Simulation summary

DFT (LDA) gives a film, in (010) orientation, of VMo2 (thickness ≈ 11 Å, indexed as {110} in the underlying cubic cell) a work function of 4.8 eV.
DFT (LDA) predicts that Ti5In4(110) (#139) (21.4 Å thick) has a work function of 4.6 eV.
DFT-PBEsol gives Ta6NbCo6(10-11) (#166) (12.6 Å thick) a work function of 4.4 eV.
PBEsol+D3(BJ) predicts that SnAu(110) (#221) (9.9 Å thick) has a work function of 4.3 eV.
DFT-PBEsol predicts that ordered YAs0.2Sb0.8(001) (#139) (15.1 Å thick) has a work function of 4.1 eV.
DFT-PBEsol predicts that the (010) surface of Rh5Cu (C2/m) (3.8 Å film) has a work function of 5.2 eV.
r2SCAN+D3(BJ)-ATM predicts that NbRuCu(110) (#107) (9.1 Å thick) has a work function of 4.6 eV.
DFT-HSE06 predicts that the (10-10) surface of GdPdAl (P-62m) (18.5 Å film) has a work function of 2.9 eV.
DFT-PBEsol predicts that NbNiAs(001) (#62) (7.2 Å thick) has a work function of 3.9 eV.
DFT (LDA) gives La5SnTe4(110) (#87) (14.4 Å thick) a work function of 3.1 eV.
DFT-HSE06 gives a film, in (110) orientation, of RhNiCuGa (roughly 8 Å in thickness, outermost Cu sites occupied by Mn) a work function of 4.5 eV.
DFT-r2SCAN predicts that HfPt2(001) (#139) (13.0 Å thick) has a work function of 4.8 eV.
optPBE-vdW gives a film, in (001) orientation, of SrMgZn (thickness: approx. 8 Å, indexing: ordered cell, substitution: Ca for outermost Sr) a work function of 2.8 eV.
r2SCAN+D3(BJ)-ATM gives Pd4Au3(110) (#71) (11.4 Å thick) a work function of 5.4 eV.
SCAN+rVV10 gives the (11-20) surface of AgSn2Sb (R-3m) (8.4 Å film) a work function of 4.4 eV.
DFT-PBEsol gives Hf4CuZn(101) (#124) (5.9 Å thick) a work function of 3.8 eV.